Calculated properties

A Ga atom (neighbours O at 1.87, 1.90, 1.92, 1.93 and 1.98 Å; nearest metal Ga at 2.70 Å; 4.94 Å from the defect) at an O vacancy (charge +1; the missing O was bonded to 1 In, 1 Ga and 1 Zn; nearest metals In at 2.3 Å, Zn at 2.6 Å, Zn at 2.8 Å, Ga at 2.9 Å and In at 3.1 Å) in low-density amorphous structure of InGaZnO4 at 5.24 grams per cubic centimetre was studied in HSE06 on r2SCAN geometries (remark: not checked against measurements; a learned potential made the glass; it may ionize in a larger cell; this method's Ga and In couplings were 30 to 70% too small in two measured radicals; the isotropic part lacks core polarization; this form is never the stable one in HSE06), where its isotropic component of the ⁶⁹Ga hyperfine coupling tensor equals 88.5 MHz, its principal ⁶⁹Ga hyperfine coupling constant of smallest magnitude equals 85.5 MHz, its ⁶⁹Ga HFC tensor principal value of intermediate magnitude equals 85.8 MHz and its principal value of A(⁶⁹Ga) with the largest magnitude equals 94.2 MHz.
A Ga atom (neighbours O at 1.85, 1.90, 1.93, 1.96 and 2.13 Å; nearest metal Ga at 2.78 Å; 4.44 Å from the defect) at an O vacancy (charge +1; the missing O was bonded to 2 Ga; nearest metals Ga at 1.8 Å, Ga at 1.9 Å, Ga at 2.6 Å, Ga at 3.6 Å and Ga at 3.6 Å) in Ga2O3 in the amorphous state was studied in LAK on r2SCAN geometries (remark: not checked against measurements; a learned potential made the glass; the structure isn't a minimum in HSE06; the isotropic part lacks core polarization; this form is never the stable one in HSE06), where its isotropic component of the ⁶⁹Ga hyperfine coupling tensor equals 39.7 MHz, its principal ⁶⁹Ga hyperfine coupling constant of smallest magnitude equals 38.5 MHz, its ⁶⁹Ga HFC tensor principal value of intermediate magnitude equals 38.9 MHz and its principal value of A(⁶⁹Ga) with the largest magnitude equals 41.9 MHz.
Within LAK on r2SCAN geometries, a Ga atom (neighbours O at 1.86, 1.92, 1.92, 2.04 and 2.13 Å; nearest metal Ga at 3.01 Å; 4.83 Å from the defect) at an O vacancy holding two H (charge +1; as H2; the missing O was bonded to 3 Ga; nearest metals Ga at 1.7 Å, Ga at 2.6 Å, Ga at 2.8 Å, Ga at 2.9 Å and Ga at 3.4 Å) in amorphous GaZnO_x (Ga/Zn = 5/1) (remark: not checked against measurements; a learned potential made the glass; the isotropic part lacks core polarization; this form is never the stable one in HSE06) is found to have an isotropic component of the ⁶⁹Ga hyperfine coupling tensor of 61.7 MHz, a principal ⁶⁹Ga hyperfine coupling constant of smallest magnitude of 59.5 MHz, a ⁶⁹Ga HFC tensor principal value of intermediate magnitude of 59.8 MHz and a principal value of A(⁶⁹Ga) with the largest magnitude of 65.9 MHz.